Computed values

AlSiTe (R-3m) (temperature: 300, carriers: electrons, doping: 19) was studied in r²SCAN, where its n-type power factor anisotropy at 300 K (AMSET, best-axis peak over worst-axis value at the same doping) equals 2.3, its peak n-type ZT at 300 K with an assumed lattice thermal conductivity equals 0.93, its electron deformation potential equals 2.6 eV and its high-frequency dielectric constant ε∞ used in the AMSET calculation equals 8.1. Hg₂Cd₅Zn₂Te₃Se₆ (P1) (temperature: 300, carriers: electrons, doping: 19) was studied in r²SCAN, where its n-type power factor anisotropy at 300 K (AMSET, best-axis peak over worst-axis value at the same doping) equals 1.0, its peak n-type ZT at 300 K with an assumed lattice thermal conductivity equals 0.13, its electron deformation potential equals 4.9 eV and its high-frequency dielectric constant ε∞ used in the AMSET calculation equals 7.9. Within r²SCAN, La₃BiO₂S₄ (P2₁/m) (temperature: 300, carriers: electrons, doping: 19) is found to have an n-type power factor anisotropy at 300 K (AMSET, best-axis peak over worst-axis value at the same doping) of 1000, a peak n-type ZT at 300 K with an assumed lattice thermal conductivity of 0.31, an electron deformation potential of 1.3 eV and a high-frequency dielectric constant ε∞ used in the AMSET calculation of 6.1.